Experiment gives unstrained Cu2ZnGeS4 (stannite, I-42m) a band gap of 2.25 eV (300 K, direct). Within DFT-PBEsol, stannite Cu2ZnGeS4 in I-42m (+3% shear strain between [001] and [100]) is found to have a computed band-gap energy of 0.43 eV.

Within rev-vdW-DF2, Sn3Sb2Se6 in P-31m (+2.25% shear strain between [11-20] and [0001]) is found to have a computed band-gap energy of 0.00 eV.